{"compound": "tetragonal perovskite BaTiO3", "system": "N dopant on an O site, substitutional on Wyckoff letter c (multiplicity 2), titanium coordination number 2, mean neighbour distance 1.99 Å", "method": "DFT-r2SCAN", "remark": "the perfect host is probably unstable at 0 K", "nearest-neighbor N-Ti distance (charge state 0) [angstrom]": 2.02, "N displacement from the ideal lattice site, charge state 0 [angstrom]": 0.01}
{"compound": "gaseous GeH(vinyl)", "system": "name: hydrido(vinyl)germanium", "method": "binary-encounter-Bethe (BEB) theory on Hartree-Fock orbitals with an ωB97M-V threshold", "remark": "not checked against measurements", "electron-impact total ionization cross section (TICS) at 70 eV [Å²]": 9.20, "electron-impact total ionization cross section (TICS) at 100 eV [Å²]": 8.60, "electron-impact total ionization cross section (TICS) at 200 eV [Å²]": 6.45, "electron-impact total ionization cross section (TICS) at 500 eV [Å²]": 3.63, "electron-impact total ionization cross section (TICS) at 1000 eV [Å²]": 2.16}